First-principles data

Calculations on MgSnN2 (space group P3m1) with r2SCAN yield a volume of 14.0 Å³ per atom.
With MS0, we obtain for hexagonal KAuCl2 (space group #194) a volume of 38.3 Å³ per atom.
Calculations on monoclinic RhScBr6 (space group #5) with rVV10 yield a volume of 28.2 Å³ per atom.
Calculations on Al2Se2Te (space group Immm) with HISS yield a volume of 23.5 Å³ per atom.
Calculations on Sn3Si4C3 (space group R3m) (+2% biaxial strain in the (0001) plane) with HISS yield a volume of 18.0 Å³ per atom.
Calculations on tetragonal V2Mn3 (space group #139) with HSE06 (remark: doubtful: a missing or small moment may come from starting with too little spin, or none) yield a volume of 11.3 Å³ per atom.
With HSE06, we obtain for Cu2MnSiS3Te (space group Cm) (remark: not the ground state) a volume of 20.8 Å³ per atom.
Calculations on Al5B2P2Sb5 (space group R3m) with HSE06 yield a volume of 23.7 Å³ per atom.
Calculations on orthorhombic Zr3SiO (space group #63) with r2SCAN yield a volume of 16.5 Å³ per atom.
Calculations on hexagonal AgAl2B6 (space group #191) with optB86b-vdW yield a volume of 9.2 Å³ per atom.
With PET-OMAD-S (machine-learned potential), we obtain for orthorhombic YSc2GaN4 (space group #25) a volume of 14.2 Å³ per atom.
Calculations on Cs3K2AgSb2 (space group R-3m) (-1.5% biaxial strain in the (0001) plane) with PBEsol yield a volume of 39.0 Å³ per atom.
Calculations on rhombohedral Ti3VO6 (space group #146) with r2SCAN yield a volume of 10.3 Å³ per atom.
Calculations on cubic SrCaAgBi (space group #216) with vdW-DF3-opt1 yield a volume of 28.9 Å³ per atom.
Calculations on tetragonal perovskite cesium strontium chloride with ωB97X yield a volume of 35.5 Å³ per atom.
With MACE-MPA-0 (machine-learned potential), we obtain for ScNb2Mn3 (space group P4/mmm) (at 8 GPa) a volume of 14.3 Å³ per atom.